First-principles data

At the LDA on r2SCAN+rVV10 geometries level, a substrate-free ZrO2 film 6 cation layers thick, cut parallel to the (-111) plane of the monoclinic P21/c crystal (bare, doped with 2 In for Zr and 1 O vacancy per 44 Å² cell, dopants in the second cation layer) (remark: not checked against measurements; includes a move of the O vacancy to the surface) shows a dopant solution energy per In atom, bixbyite In2O3 consumed and monoclinic ZrO2 released of 0.684 eV per In and a change in the vacuum level difference across the slab relative to the undoped slab (surface closer to the dopants minus surface farther away) of -0.67 eV.

At the r2SCAN+rVV10 level, a free-standing (-111) film of 6 cation layers cut from monoclinic (P21/c) HfO2 (bare, doped with 2 In for Hf and 1 O vacancy per 44 Å² cell, dopants in the second cation layer) (remark: not checked against measurements; includes a move of the O vacancy to the surface) shows a dopant solution energy per In atom, bixbyite In2O3 consumed and monoclinic HfO2 released of 0.735 eV per In and a change in the vacuum level difference across the slab relative to the undoped slab (surface closer to the dopants minus surface farther away) of -0.82 eV.

At the r2SCAN+rVV10 level, a free-standing (10-10) film of 6 cation layers cut from wurtzite (P63mc) AlN (3×2 cell, bare, doped with 1 In for Al per 92 Å² cell, dopants in the second cation layer) (remark: not checked against measurements) shows a solution energy (taking up wurtzite InN and giving off wurtzite AlN) of 0.482 eV per In and a change in the vacuum level difference across the slab relative to the undoped slab (surface closer to the dopants minus surface farther away) of -0.08 eV.